DFT results

sublimation Ti2(dmap)2(OiPr)6(s) → Ti2(dmap)2(OiPr)6(g), molecular crystal, P-1, Z = 2 per primitive cell, hypothetical packing taken from the Zr analogue, ordered model of a disordered structure by rev-vdW-DF2 (remark: this method missed its lab check on differences between like compounds; the molecule's bonding changes as it leaves the crystal; this functional's sublimation energies depend on the pseudopotentials) -> static sublimation energy (no vibrations) 144.5 kJ/mol, sublimation enthalpy at 298 K (estimated as the static energy minus 2RT) 139.5 kJ/mol, energy to separate the crystal into unrelaxed molecules 168.8 kJ/mol, energy change of a free molecule on relaxing from its shape in the crystal -24.3 kJ/mol
solid Os(cod)(acac)2, molecular solid, space group: P21/c, formula units per primitive cell: 4, packing: hypothetical, from the Ru analog by PBE0-D4//rev-vdW-DF2 (remark: the same calculation in rev-vdW-DF2 missed its lab check on differences between like compounds) -> static sublimation energy (no vibrations) 114.4 kJ/mol, sublimation enthalpy at 298 K (estimated as the static energy minus 2RT) 109.4 kJ/mol, D4 dispersion part of the static sublimation energy 128.2 kJ/mol
solid Cr(C14H24N)2 (C14H24N has SMILES Cc1c(C(C)(C)C)[n-]c(C(C)(C)C)c1C), molecular crystal, sp. gr. P21/c, Z(primitive) = 4 by rev-vdW-DF2 (remark: this method missed its lab check on differences between like compounds; this functional's sublimation energies depend on the pseudopotentials) -> static sublimation energy (no vibrations) 132.5 kJ/mol, sublimation enthalpy at 298 K (estimated as the static energy minus 2RT) 127.6 kJ/mol, energy to separate the crystal into unrelaxed molecules 139.5 kJ/mol, energy change of a free molecule on relaxing from its shape in the crystal -7.0 kJ/mol
sublimation 1/2 Zn2(C6H14O2PSe2)4(s) → ZnC12H28O4P2Se4(g) (C6H14O2PSe2 has SMILES CC(C)OP(=[Se])([Se-])OC(C)C), molecular crystal, sp. gr. C2/c, Z(primitive) = 2 by r2SCAN-D4//rev-vdW-DF2 (remark: the same calculation in rev-vdW-DF2 missed its lab check on differences between like compounds) -> static sublimation energy (no vibrations) 134.6 kJ/mol, sublimation enthalpy at 298 K (estimated as the static energy minus 2RT) 129.6 kJ/mol
sublimation 1/2 Ga2(C7H16NO2)2(Me)4(s) → GaC9H22NO2(g) (C7H16NO2 has SMILES COCCNCC(C)(C)[O-]), molecular solid, space group: P-1, formula units per primitive cell: 2, packing: hypothetical, from the Al analog by r2SCAN+rVV10//rev-vdW-DF2 (remark: the same calculation in rev-vdW-DF2 missed its lab check on differences between like compounds) -> static sublimation energy (no vibrations) 128.1 kJ/mol, sublimation enthalpy at 298 K (estimated as the static energy minus 2RT) 123.2 kJ/mol
solid Co(C12H12) (C12H12 has SMILES c1c[cH-]c(CCc2ccc[cH-]2)c1), molecular crystal, sp. gr. P-3c1, Z(primitive) = 18 by r2SCAN-D4//rev-vdW-DF2 (remark: the same calculation in rev-vdW-DF2 missed its lab check on differences between like compounds) -> static sublimation energy (no vibrations) 90.1 kJ/mol, sublimation enthalpy at 298 K (estimated as the static energy minus 2RT) 85.1 kJ/mol, D4 dispersion part of the static sublimation energy 54.2 kJ/mol
solid Cr(C15H22)(CO)3 (C15H22 has SMILES Cc1ccc2c(c1)C(C)(C)CCCC2C), molecular crystal, space group P212121, 4 formula units per primitive cell by r2SCAN-D4//rev-vdW-DF2 (remark: the same calculation in rev-vdW-DF2 missed its lab check on differences between like compounds) -> static sublimation energy (no vibrations) 115.4 kJ/mol, sublimation enthalpy at 298 K (estimated as the static energy minus 2RT) 110.5 kJ/mol, D4 dispersion part of the static sublimation energy 69.9 kJ/mol
solid Cu(C5H2F7N2)2 (C5H2F7N2 has SMILES N=C(C(F)=C([NH-])C(F)(F)F)C(F)(F)F), molecular crystal, sp. gr. P42/n, Z(primitive) = 4 by r2SCAN-D4//rev-vdW-DF2 (remark: the same calculation in rev-vdW-DF2 missed its lab check on differences between like compounds) -> static sublimation energy (no vibrations) 119.1 kJ/mol, sublimation enthalpy at 298 K 114.5 kJ/mol, D4 dispersion part of the static sublimation energy 68.9 kJ/mol
solid Sc(thd)3, molecular crystal, C2/c, Z = 4 (primitive cell), ordered model of the disordered structure by r2SCAN+rVV10//rev-vdW-DF2 (remark: the same calculation in rev-vdW-DF2 missed its lab check on differences between like compounds) -> static sublimation energy (no vibrations) 162.8 kJ/mol, sublimation enthalpy at 298 K 160.2 kJ/mol
solid C7H20BNSi (SMILES [BH3-][N+]1([Si](C)(C)C)CCCC1), molecular crystal, sp. gr. P21/c, Z(primitive) = 4 by r2SCAN-D4//rev-vdW-DF2 (remark: the same calculation in rev-vdW-DF2 missed its lab check on differences between like compounds) -> static sublimation energy (no vibrations) 90.4 kJ/mol, sublimation enthalpy at 298 K 85.6 kJ/mol, D4 dispersion part of the static sublimation energy 48.9 kJ/mol